First-principles data

HSE06 gives Hf on Si's site near the interface of pseudomorphic Si0.75Ge0.25 on Si(001) (2.0 Å into Si from interface 1, 4-fold Si-coordinated site) (remark: one site in one model; one charge is only metastable; includes a wider rearrangement of the stack) a (+2/0) charge transition level above the VBM of Si$_{0.75}$Ge$_{0.25}$ of -0.27 eV, an energy from the +2/0 defect transition level up to the Si$_{0.75}$Ge$_{0.25}$ CBM of 1.18 eV, an energy of the +2/0 charge transition level above the valence-band maximum of silicon of -0.01 eV and an E$_{CBM}$(Si) − ε(+2/0) of 1.14 eV.

r2SCAN-D4/SMD//B3LYP-D4 gives hydrolysis of the Si–Ge bond in the SiGe cluster model SiH$_2$(GeH$_3$)-GeH$_3$ by H2O in aqueous solution (neat H₂O, associative path, 6 added explicit H₂O) (remark: this method missed its lab check) a G(reactant complex) − G(separated reactants) at 25 °C of 25.0 kJ mol⁻¹, a Gibbs energy change from the separated reactants to the first intermediate (adduct) at 25 °C of 85.1 kJ mol⁻¹, a Gibbs free energy of TS2 (Si–Ge bond cleavage) relative to the separated reactants at 25 °C of 97.3 kJ mol⁻¹, a Gibbs free energy of the second intermediate (bond cleaved, new group on the central atom) relative to the separated reactants at 25 °C of 83.7 kJ mol⁻¹ and a relative free energy of the product complex (PC) at 25 °C, with the sum of the isolated reactants set to zero of -25.9 kJ mol⁻¹.

r2SCAN gives Zn substituting for Cu in amorphous Cu$_{50}$Ta$_{50}$ (averaged over sites) (remark: a learned potential made the glass) a QTAIM charge of Zn of -0.40 e, a Bader volume of Zn of 13.2 Å^3, a magnetic moment of Zn of 0 μB and a separation of the zinc atom from its closest neighbor of 2.40 Å.

LAK on r2SCAN geometries predicts that a Ga atom (bonded to 4 O; 3.78 Å from the defect) at interstitial H (charge +1; as a hydroxyl; nearest metals Ga at 2.3 Å, Zn at 2.4 Å, Zn at 2.4 Å, Ga at 2.7 Å and Zn at 2.7 Å) in amorphous oxide with a metal composition of In:Ga:Zn = 1:3:2 (remark: such values missed their lab check; a learned potential made the glass) has a C_Q (e²qQ/h) of ⁷¹Ga of 13.1 MHz.